Computed values

Crystal  Space group  Method  Remark  Highest-frequency Γ mode without LO–TO splitting [1/cm]
CuNi3  P4/mmm, No. 123  DFT (r2SCAN)  without LO-TO splitting  297
CaSr5O6  C2/m, No. 12  DFT (r2SCAN)  without LO-TO splitting  443